Simulation summary

1. H–P bond scission of PH* to H* + P* over the Al/Ni termination of NiAl(110): RPBE//rev-vdW-DF2 barrier height from the adsorbed reactant to the transition state 0.33 eV
2. dissociation of adsorbed CH₃NH₂ into adsorbed CH₂NH₂ and H on Mo/N-terminated β-Mo₂N(001): optB88-vdW//rev-vdW-DF2 (remark: the same calculation in rev-vdW-DF2 missed its lab check) barrier height from the adsorbed reactant to the transition state 0.91 eV, transition-state energy referenced to the vapour-phase reactant -0.60 eV
3. decomposition of adsorbed SiHN(C(CH₃)(NCH₃))(CH₃) to adsorbed Me-amd and SiH on Si-terminated MnP-type RhSi(011) (lattice parameters b < a < c), Me-amd: N,N'-dimethylacetamidinate: optB88-vdW//rev-vdW-DF2 (remark: the same calculation in rev-vdW-DF2 missed its lab check; the saddle has no imaginary mode on a rigid slab) barrier height from the adsorbed reactant to the transition state 0.78 eV
4. SiHCl₃* → SiCl₃* + H* on the Si-terminated Mo₅Si₃(110) surface: r2SCAN+rVV10//rev-vdW-DF2 (remark: the same calculation in rev-vdW-DF2 missed its lab check; the saddle is mainly another motion than the bond's breaking) barrier height from the adsorbed reactant to the transition state 0.06 eV, transition-state energy referenced to the vapour-phase reactant -0.34 eV
5. MoO₂Cl₂* dissociation to MoOCl₂* + O* on O/Mo(321) with an initial coverage of 10.8 O atoms/nm², slab area 1.11 × 10⁻¹⁴ cm² per cell: rev-vdW-DF2 (remark: this method missed its lab check on clean surfaces' barriers; the layer rearranges into a higher form than its reference, and a lower one may exist; an adsorbed state may be short-lived; the barrier may be far too high, as the path may not begin at the reactant's lowest pose; the saddle has no imaginary mode on a rigid slab; an earlier saddle may be higher) barrier height from the adsorbed reactant to the transition state 0.76 eV
6. the reaction NH2N* → NHN* + H* on Ir(111): optB88-vdW//rev-vdW-DF2 (remark: the same calculation in rev-vdW-DF2 missed its lab check) barrier height from the adsorbed reactant to the transition state 1.02 eV
7. reaction C2H4* → 2 CH2* on Sc/Si-terminated ScSi(010) (axes c < a < b): r2SCAN+rVV10//rev-vdW-DF2 (remark: the same calculation in rev-vdW-DF2 missed its lab check; the program warned about an electronic state) barrier height from the adsorbed reactant to the transition state 2.06 eV, transition-state energy referenced to the vapour-phase reactant 1.04 eV
8. W(C₂H₅)Cl₄* dissociation to W(C₂H₄)Cl₄* + H* at the (110) surface of tungsten: rev-vdW-DF2 (remark: this method missed its lab check) barrier height from the adsorbed reactant to the transition state 0.90 eV
9. CH₃OH* dissociation to CH₃O* + H* at the (111) surface of rhodium: rev-vdW-DF2 (remark: this method missed its lab check) barrier height from the adsorbed reactant to the transition state 0.81 eV, transition-state energy referenced to the vapour-phase reactant 0.15 eV
10. reaction RuO(dmpd)* → RuO* + dmpd* on Ru(0001), dmpd: 2,4-dimethylpentadienyl: optB88-vdW//rev-vdW-DF2 (remark: the same calculation in rev-vdW-DF2 missed its lab check; the barrier may be far too high, as the path may not begin at the reactant's lowest pose; an earlier saddle may be higher) barrier height from the adsorbed reactant to the transition state 1.03 eV
11. SiH₃I(a) → SiH₃(a) + I(a) on Ti₅Si₃(0001)-Si/Ti: optB88-vdW//rev-vdW-DF2 (remark: the same calculation in rev-vdW-DF2 missed its lab check; the program warned about an electronic state; an adsorbate has partly split; it probably has a faster way to split) barrier height from the adsorbed reactant to the transition state 0.42 eV
12. TiNF₃(a) → TiNF₂(a) + F(a) on TiN(100)-N/Ti: optB88-vdW//rev-vdW-DF2 (remark: the same calculation in rev-vdW-DF2 missed its lab check) barrier height from the adsorbed reactant to the transition state 1.41 eV